Calculated properties

Compound; Case; Functional; Remark; Result
a free-standing (110) film of 4 cation layers cut from tetragonal (P42/nmc) Hf0.5Zr0.5O2; indexed on a 3.6 × 3.6 × 5.2 Å cell, Hf and Zr in alternate planes, bare, held to its symmetry; HSE06 on r²SCAN+rVV10 geometries; "not checked against measurements; keeps its phase only while its symmetry is held; the k-mesh can miss a band edge"; "IP (average of both sides) 8.12 eV; electron affinity averaged over both surfaces 3.52 eV; calculated band gap (counting any surface states) 4.60 eV"
gas-phase dissociation SiMe3(StBu)⁺ → SiMe3 + StBu⁺ (rearranged); -; ωB97M-V//ωB97X-D3(BJ); not checked against measurements; dissociation energy at 0 K 2.11 eV
gas-phase dissociation AlMe3(OMe2)⁻ (in loosely held pieces) → AlMe2(OMe2)⁻ (as loosely held pieces) + CH3; -; ωB97M-V//ωB97X-D3(BJ); not checked against measurements; dissociation energy at 0 K 3.95 eV
low-density non-crystalline InGaZnO4 (mass density 4.75 g/cm³); "O atom (bonded to 1 Ga and 3 Zn; 3.69 Å from the defect) at interstitial H (charge -1; as a hydroxyl; nearest metals Zn at 2.4 Å, Zn at 2.4 Å, Zn at 2.5 Å, Zn at 2.5 Å and Ga at 2.6 Å)"; r²SCAN; "such values missed their lab check; a learned potential made the glass; it may ionize in a larger cell; metals trap two of the electrons, and in HSE06 such forms are almost never as stable as charge +1"; "¹⁷O quadrupolar coupling constant C_Q 1.94 MHz; quadrupolar asymmetry parameter η_Q 0.38"
fluorinated (0001)-oriented alpha-phase Al2O3, fluorine areal density 15.3×10¹⁴ cm⁻²; "ligand transfer F* + BCl3 → Cl* + BFCl2, which hands Cl to a top Al atom (originally bonded to 3 O and 3 F; already with 2 Cl in place of as many F), 1.37 nm² supercell"; ωB97M-V//r²SCAN+rVV10; not checked against measurements; adsorption energy of the reactant in the initial state, negative when bound -0.36 eV
non-crystalline SiOCN with 11 atom % H (represented by Si40O40N18C10H14); reaction Si-C + H2 → Si-H + H-C of one molecule with one Si-C bond, at one 1.83 Å bond picked as typical, with the attacked Si bonded to 1 O, 1 N and 2 C, and the leaving C to 4 Si at angles of 105°, 107° and 117° to the bond; PBE0-D3(BJ) on r²SCAN+rVV10 geometries; "the same calculation in r2SCAN+rVV10 missed its lab check on reaction energies; the glass is a bond-switching model"; net reaction energy E_rxn (reference: molecule in vacuum and empty glass matrix, negative values favorable) 0.69 eV
gaseous AlMe2(nPr); name: dimethyl(propyl)aluminium; ωB97M-V//ωB97X-D3(BJ); -; "IP_vert 9.18 eV; adiabatic ionisation energy 8.24 eV"
SiMeCl3 adsorbed on α-cristobalite SiO2(101) with 4.9 single silanols per nm²; coverage 0.61 per nm², intact; r²SCAN+rVV10; -; "d_min(H···Cl) for O-H···Cl hydrogen bonds donated by the surface 2.53 angstrom; largest Si-Cl bond length change, adsorbed minus free molecule 0.017 angstrom; largest Si-C bond length change, adsorbed minus free molecule -0.007 angstrom; largest C-H bond length change, adsorbed minus free molecule 0.001 angstrom"
gas-phase reaction ZnCl(NHEt) → ZnCl(NH2) + C2H4; -; CCSD(T)//PBE0-D3(BJ); not checked against measurements; enthalpy of reaction at 298 K 61.7 kJ/mol
H-terminated InP(001)-(2×2); reaction GaCl(g) → GaCl* (adsorption of a growth species), one H on each dimer, 1.39 nm² cell; rev-vdW-DF2//r²SCAN+rVV10; not checked against measurements; adsorption energy (negative if bound) -0.82 eV
polar orthorhombic (Pca21) ZrO2 with In on 3.12% of the cation sites and Ta on 3.12% of the cation sites; stress-free, one quasi-random Zr30InTaO64 cell, uniform polarization reversal with oxygen crossing the cation planes, through Pbcm; HSE06 on r²SCAN+rVV10 geometries; not checked against measurements; switching barrier E_b 163.9 meV per formula unit
hydroxylated anatase TiO2(001), with 4.7 terminal OH per nm²; "surface Ti atom (bonded to 5 O, and to O of the adsorbate; 1.5 Å below the adsorbate-free surface's top heavy atom) beside the adsorbed product of the step O-TiCl3* + H2O → O-TiCl2(OH)* + HCl (earlier: TiCl4 binds at O-H and loses Cl as HCl), coverage 0.78 per nm²"; HSE06 ΔSCF on r²SCAN+rVV10 geometries; "its lab check passed, but had no case like this; the real surface's full reconstruction is left out; its calibration, in a metal, may not carry over; the product may have lower forms; less sure for a transition metal in a compound"; Ti 2p3/2 binding energy (referenced to the vacuum level of the adsorbate-free surface, calibrated to one measured line) 463.89 eV
gaseous cyclo[C(CH3)(SiI3)CHCHCHCH]; 10 Pa partial pressure, N2 buffer gas at 100 Pa; unimolecular rate theory on CCSD(T)//PBE0-D3(BJ); "the same calculation in ωB97M-V missed its lab check on main-group rates; faster routes may be missing"; "log10 of an upper bound on the total one-step unimolecular decomposition rate in s⁻¹ at 100 °C -18.1; log10 of an upper bound on the total one-step unimolecular decomposition rate in s⁻¹ at 200 °C -9.8; log10 of an upper bound on the total one-step unimolecular decomposition rate in s⁻¹ at 300 °C -4.5; log10 of an upper bound on the total one-step unimolecular decomposition rate in s⁻¹ at 400 °C -0.8; temperature where the upper bound to the summed rate of one-step unimolecular decomposition pathways equals 0.01 s⁻¹ 365 °C"
gas-phase reaction Ti(NMe2)4 + H2O → Ti(NMe2)3(OH) + HNMe2; -; CCSD(T)//PBE0-D3(BJ); "not checked against measurements; the barrier from the reactants' complex may be much higher"; enthalpy of activation at 298 K (one step, relative to separated reactants) 1.0 kJ/mol
Si(100)-(2×1), with one H on each dimer atom; "etch step (*Si)SiH3 + *Si-H → *Si-*Si + SiH4(g), where the two that stay were already bonded before the step (SiH4 leaving, with a neighbour's H; once the site has reacted with 2 H2), 1.18 nm² cell"; HSE06-D3(BJ)//r²SCAN+rVV10 with a ωB97M-V cluster correction; "r2SCAN+rVV10 missed its lab check on desorption; a better way to the gas may need less"; product desorption energy 0.19 eV
hydroxyl-terminated β-Ga2O3(010), 5.8 terminal OH and 5.8 bridging OH per nm²; "reaction O-H* + (O)2GaEt* → (O)3Ga* + C2H6 (later ligand exchange; following O-H* + GaEt3 → O-GaEt2* + C2H6 and then O-H* + O-GaEt2* → (O)2GaEt* + C2H6; the grafted Ga is bonded to two O and two OH of the surface), 1.37 nm² supercell"; transition-state theory on HSE06-D3(BJ)//r²SCAN+rVV10; r2SCAN+rVV10 missed its lab check on barriers; "log10 of k in 1/s for the activated step at a temperature of 100 °C -6.9; log10 of k in 1/s for the activated step at a temperature of 200 °C -2.7; log10 of k in 1/s for the activated step at a temperature of 300 °C 0.0; log10 of k in 1/s for the activated step at a temperature of 400 °C 1.9"